With PET-OMat-S (machine-learned potential), we obtain for the (100) surface of Ca4Zn3In in I4/mmm (13.0 Å film) a specific surface energy of 0.56 J/m^2. With HSE06, we obtain for a neutral Al vacancy (7-fold site) in Sr3Zn2Al7 in C2/m (36-atom cell, from the pure elements) (remark: doubtful: it includes the strain energy of another functional's geometry) an E_form of 1.27 eV. With PBEsol, we obtain for an Y dopant on a Sr site in tetragonal SrCa2Cu2 in No. 127 (1 in 6) a substitution energy of -0.18 eV. Calculations on tetragonal Ag4Cu in No. 129 with PBEsol yield a ΔH_f of 0.04 eV atom⁻¹. Calculations on In substituting for Al in Ca2Rh3Al in R-3m (1 in 4) with HSE06 yield a substitution energy of 0.88 eV. With r²SCAN, we obtain for tetragonal YMnNiGe2(1 0 0) surface in No. 119 (8.0 Å film) a density of states N(E) averaged over approximately E_F ± 0.2 eV of 0.504 states/eV per atom, a spin polarisation in the vicinity of the Fermi level of 36.81 % and a max. atomic spin moment m_s of 4.015 μ_B. With GAM, we obtain for a two-dimensional structure of monoclinic Zr2VS4Te2 in No. 8 (1 layer) an E_vac − E_F of 5.32 eV. With r²SCAN, we obtain for a Cd dopant on a Li site in trigonal KLiSO4 in No. 159 (1 in 6) a net spin magnetization integrated over the cell of 1 μ_B and a max. atomic spin moment m_s of 0.194 μ_B. With HSE06, we obtain for Nb11ReAl4 in P1 (middle pair) a density of states N(E) averaged over approximately E_F ± 0.4 eV of 0.865 states/eV per atom. Calculations on a Sb dopant on a Si site in trigonal Fe2Si in No. 164 (25% Sb) with PBEsol+DMFT yield a max. long-lived d moment (PM state) of 2.332 μ_B and a largest instantaneous d-electron local moment of 2.592 μ_B. Calculations on orthorhombic Ir4AgCu in No. 38 with HSE06 yield a calculated energy gap of 0.00 eV. Calculations on monoclinic La2Pt8Cu2AlGa3 in No. 6 with PBEsol yield a cell volume per atom of 17.0 A^3/atom. With r²SCAN, we obtain for tetragonal Ti4VBi2 in No. 140 a bulk modulus B_0 of 71 GPa. Calculations on tetragonal BaTaNb3O6 in No. 139 with r²SCAN yield a density of states N(E) averaged over approximately E_F ± 0.4 eV of 0.217 states/eV per atom and an excess enthalpy over a mechanical mixture of P4/mmm BaNb4O6 and P4/mmm BaTa4O6 of -6.382 meV atom⁻¹. Calculations on monoclinic MgCdZn3Te5(0 1 0) surface in No. 8 (6.6 Å film) with PET-OMAD-S (machine-learned potential) yield a specific surface energy of 0.32 J/m^2. With HISS, we obtain for tetragonal La5In3(1 0 0) surface in No. 140 (12.7 Å film) a density of states N(E) averaged over approximately E_F ± 0.2 eV of 0.829 states/eV per atom. With r2SCAN+SOC, we obtain for a Si dopant on an Al site (4-fold site) in hexagonal Ba4CaInAl5 in No. 187 (1 in 20) (remark: doubtful: it includes the strain energy of another functional's geometry) a substitution energy of -0.15 eV. With r2SCAN+SOC, we obtain for the (11-20) surface of MgHf2C in R-3m (6.5 Å film) (remark: doubtful: it includes the strain energy of another functional's geometry) a specific surface energy of 2.18 J/m^2. Calculations on monoclinic Ni3Te2Se4(0 1 0) surface in No. 12 (5.5 Å film) with r²SCAN yield an E_vac − E_F of 5.03 eV. With r²SCAN, we obtain for tetragonal Sc3CoZn2 in No. 123 a single-crystal elastic constant C13 of 65.65 GPa, a single-crystal elastic constant C33 of 121.6 GPa, a single-crystal elastic constant C44 of 72.12 GPa, a max. atomic spin moment m_s of 1.376 μ_B, a Poisson's ratio (Voigt–Reuss–Hill average) of 0.239 and a v_L (polycrystal) of 5.580 km/s. With HSE06, we obtain for tetragonal LaPdCuSn2(1 0 0) surface in No. 129 (6.7 Å film) an E_vac − E_F of 3.97 eV. Calculations on S substituting for Br in H6AlO4Br in C2/c (1 in 4) with r²SCAN yield a net spin magnetization integrated over the cell of 1 μ_B and a max. atomic spin moment m_s of 0.609 μ_B. Calculations on orthorhombic Mg2Ga4SnGeN8 in No. 38 with HSE06 yield a lowest photon energy hν with α ≥ 10 μm⁻¹ of 4.278 eV, a reflectance R at λ = 589 nm of 15.42 %, an index of refraction at 589 nm of 2.293, an absorption index k at 589 nm of 0.005, an index of refraction at 193 nm of 2.705 and an absorption index k at 193 nm of 0.656. With PBEsol, we obtain for tetragonal LiSrBi in No. 129 (remark: doubtful) an electron effective mass of 0.14 m₀.